* H-saturated Si(100)-2×1 (two H per dimer, one on each Si), band of the bend of CH bonded to two C and Hf (the 6th highest in wavenumber of 6 such; 3 modes per cell) at the reacting site after the step Si-H* + HfCp(NMe2)3 → Si-Hf(C5H5)(NMe2)2* + HNMe2, cell area 1.2 nm²: DFT-PBEsol (remark: not checked against measurements; the product may have lower forms; rough, from few k-points) infrared intensity (per cell, summed over both in-plane directions) 150 km/mol
* a-SiO2 surface at a coverage of 4.1 OH/nm², band of the bend of OH bonded to Si (mixed with the Si-O stretch of OH bonded to Si; motion of the slab's own bonds; the 4th highest in wavenumber of 4 such; one mode per cell) at the reacting site before the step O-H* + SiMe3(NMe2) → O-SiMe2(NMe2)* + CH4, cell area 1.5 nm²: r2SCAN+rVV10 (remark: not checked against measurements; one small patch, and a learned potential made the glass; less sure, as it couples to atoms that were held) infrared intensity (per cell, field normal to the surface) 14 km/mol